Calculated properties

Mg₁₄AgIn (space group No. 123), neutral Mg monovacancy (site 4 of 5), cell size N_atoms = 32 / hybrid DFT (HSE06) / density of states within about 0.4 eV of the Fermi level: 0.400 states/eV per atom
Ni2ZrGe2 (space group P4/nmm), (100) surface, 7.6 Å film / DFT-LDA (remark: doubtful: it includes the strain energy of another functional's geometry) / surface energy: 1.84 J/m²
CaYRh₂ (space group No. 123), (110) facet, 9.5 Å slab / DFT (r2SCAN) / surface energy: 1.31 J/m²
AgCu5 (space group P4/mmm) / EAM (force field) / shear modulus (Hill average): 48.01 GPa / Young's modulus (Hill average): 129.4 GPa / elastic constant C11: 236.7 GPa / elastic constant C12: 81.96 GPa / elastic constant C13: 124.4 GPa / elastic constant C33: 154.4 GPa
MnP-type platinum silicide, (001) facet, 5.9 Å slab / PET-OMAD-S (machine-learned potential) / surface energy: 1.62 J/m²
ZnBi₂MnO₆ (space group No. 146), neutral O monovacancy (3-fold site), 30-atom supercell, referenced to the pure elements / GAM (remark: doubtful: it includes the strain energy of another functional's geometry) / formation energy: 2.51 eV
Ge₃Si₃N₈ (space group No. 9) / DFT (PBEsol) / formation energy: -0.68 eV per atom
MgY₄In₃ (space group No. 139), (100) facet, 5.2 Å slab / DFT (r2SCAN) / surface energy: 1.03 J/m²
Li₂TlI₃ (space group No. 115) / WC / shear modulus (Hill average): 5.24 GPa / Young's modulus (Hill average): 14.29 GPa / elastic constant C11: 30.02 GPa / elastic constant C12: 9.13 GPa / elastic constant C13: 12.51 GPa / elastic constant C33: 28.05 GPa
CsCuZnSe₂ (space group No. 67), neutral Se antisite on the Cu site, 30-atom supercell, referenced to the pure elements / DFT-LDA (remark: doubtful: it includes the strain energy of another functional's geometry) / formation energy: -0.12 eV
ZrTaS₂Te₂ (space group No. 156), Nb on the Ta site, 1/4 substitution / r²SCAN+D3(BJ) / density of states within about 0.4 eV of the Fermi level: 0.461 states/eV per atom
LuSc₅Se₄S₄ (space group No. 2) / DFT (PBEsol) / density of states within about 0.4 eV of the Fermi level: 0.289 states/eV per atom / energy of mixing from Sc3Se2S2 and Lu3Se2S2 in the C2/m structure: 0.508 meV/atom
PbCd₂Se₃ (space group No. 15), (010) facet, 6.2 Å slab / TM / electron affinity: 4.00 eV
BaNi₂Si (space group No. 59), (100) facet, 8.0 Å slab / DFT (PBEsol) / calculated band gap: 0.00 eV
Ag₃Au₃Sn₄Sb₄ (space group No. 2) / OFR2 / volume: 23.9 Å³ per atom
Li₂PdSb (space group No. 216), neutral Li antisite on the Sb site, 32-atom supercell, referenced to the pure elements / vdW-DF3-opt1 (remark: doubtful: it includes the strain energy of another functional's geometry) / formation energy: 1.53 eV
Cs2CrF6, (110) film, about 13 Å thick / DFT (r2SCAN) / largest spin moment on one atom: 1.710 μB
HfFeIrGa (space group No. 216), (110) facet, 4.3 Å slab / PET-OMat-S (machine-learned potential) / surface energy: 1.68 J/m²
Mg2PdBi (space group P4/mmm), (110) surface, 9.3 Å film / DFT (PBEsol) (remark: doubtful) / density of states within about 0.2 eV of the Fermi level: 0.542 states/eV per atom
NbMo2Se2Te4 (space group P3m1), neutral Te vacancy (site 3 of 4), 36-atom cell, from the pure elements / optB88-vdW (remark: doubtful: it includes the strain energy of another functional's geometry) / formation energy: 2.25 eV
CaPd₂Au₁₀ (space group No. 2) / DFT (r2SCAN) / lattice constant a: 5.633 Å / lattice constant b: 7.093 Å / lattice constant c: 7.196 Å
Ti4VIr3 (space group I4/mmm), (100) surface, 4.3 Å film / DFT (PBEsol) / surface energy: 2.37 J/m²
La₁₂Y₃In (space group No. 123), neutral La monovacancy (site 3 of 5), 32-atom supercell, referenced to the pure elements / hybrid DFT (HSE06) (remark: doubtful: it includes the strain energy of another functional's geometry) / formation energy: 1.11 eV
Y3Cu4SiGe3 (space group Imm2) / DFT (r2SCAN) / calculated band gap: 0.00 eV